DFT results

When barium ruthenium oxide (Ba4RuO6) in R-3c is calculated with HSE, the computed direct gap Eg^dir is 1.88 eV.
When the (010) surface of Sc3GeS2 in Immm is calculated with r²SCAN+rVV10, the E_vac − EF is 3.29 eV.